Computed values

1. NaAuC<sub>2</sub> (space group P4/mmm): HSE06 theoretical smallest valence-to-conduction band gap at the same k-point 2.245 eV
2. Mg<sub>4</sub>Zn<sub>4</sub>S<sub>5</sub>Se<sub>3</sub> (space group P3m1): HSE06 theoretical smallest valence-to-conduction band gap at the same k-point 2.814 eV
3. WZ AlAs: HSE03 theoretical smallest valence-to-conduction band gap at the same k-point 2.346 eV; vs measured: AlAs (cubic, F-43m): smallest direct gap 2.95 eV
4. Al<sub>4</sub>PAs<sub>2</sub>Sb (space group P-42m), on the lattice of Ga4PAs2Sb: HISS theoretical smallest valence-to-conduction band gap at the same k-point 1.529 eV
5. CsAlBiH (space group P3m1): r²SCAN theoretical smallest valence-to-conduction band gap at the same k-point 0.938 eV
6. Y<sub>2</sub>BiSbTe<sub>6</sub> (space group Pm): r²SCAN theoretical smallest valence-to-conduction band gap at the same k-point 0.781 eV
7. TiSiC<sub>2</sub> (space group P3m1), at 6 GPa: DD-r2SCANH theoretical smallest valence-to-conduction band gap at the same k-point 1.528 eV
8. K<sub>2</sub>Li<sub>2</sub>SeTe (space group P4mm): MS-PBEl theoretical smallest valence-to-conduction band gap at the same k-point 2.956 eV
9. 2H-WTe<sub>2</sub>, -1% uniaxial strain along [0001]: HSE06 theoretical smallest valence-to-conduction band gap at the same k-point 1.315 eV
10. Ag5BrI4 (space group I4/mmm), -2% biaxial strain in the (110) plane: PBEsol theoretical smallest valence-to-conduction band gap at the same k-point 1.909 eV
11. Cd<sub>3</sub>Sc<sub>3</sub>Sb<sub>3</sub>SeS<sub>2</sub> (space group Cm), on the lattice of Cd3Sc3As3SeS2: PBEsol (remark: doubtful: the gap is so narrow that the bands may be crossed or inverted) theoretical smallest valence-to-conduction band gap at the same k-point 0.373 eV
12. Mg2AsH (space group R-3m): HSE12 theoretical smallest valence-to-conduction band gap at the same k-point 3.258 eV
13. ZnHgTi<sub>2</sub>O<sub>6</sub> (space group R3), +2.4% uniaxial strain along [0001]: HSEsol theoretical smallest valence-to-conduction band gap at the same k-point 3.874 eV
14. CsSnCO<sub>3</sub>F (space group P-6m2): PBEsol theoretical smallest valence-to-conduction band gap at the same k-point 2.799 eV
15. Ba<sub>3</sub>In<sub>2</sub>O<sub>6</sub> (space group I4/mmm), +2% uniaxial strain along [110]: r2SCAN50 theoretical smallest valence-to-conduction band gap at the same k-point 5.649 eV
16. CaSiTeO6 (space group P-6c2), +1.5% uniaxial strain along [0001]: PBEsol theoretical smallest valence-to-conduction band gap at the same k-point 3.593 eV
17. KYS<sub>2</sub> (space group R-3m), +2% biaxial strain in the (11-20) plane, other dimensions held: r2SCAN+D3(BJ)-ATM theoretical smallest valence-to-conduction band gap at the same k-point 3.415 eV
18. Ba<sub>2</sub>Nb<sub>2</sub>O<sub>7</sub> (space group C2/m), -1.5% uniaxial strain along [010]: GW (G0W0@PBEsol) theoretical smallest valence-to-conduction band gap at the same k-point 5.751 eV
19. TeAsBr (space group P3m1): HSE06+D3(BJ) theoretical smallest valence-to-conduction band gap at the same k-point 1.375 eV, harmonic mean of the directional hole effective masses 0.609 m_0, Voigt–Reuss–Hill shear modulus 22.95 GPa, polycrystalline Young's modulus (Hill) 56.59 GPa, elastic stiffness c11 88.24 GPa, elastic stiffness c12 20.05 GPa
20. Sc<sub>2</sub>GaN<sub>3</sub> (space group C2/c): GW (G0W0@HSE06) theoretical smallest valence-to-conduction band gap at the same k-point 2.723 eV
21. SrGeTe<sub>2</sub> (space group R-3m): rSCAN theoretical smallest valence-to-conduction band gap at the same k-point 1.865 eV
22. CdI2-type SiS<sub>2</sub> (space group P-3m1), at 3 GPa: LDA theoretical smallest valence-to-conduction band gap at the same k-point 1.873 eV
23. Li<sub>4</sub>CaP<sub>2</sub> (space group R-3m): HSE06 theoretical smallest valence-to-conduction band gap at the same k-point 2.819 eV
24. CdHg<sub>2</sub>Zn<sub>2</sub>Se<sub>5</sub> (space group R3m): mTASK theoretical smallest valence-to-conduction band gap at the same k-point 0.855 eV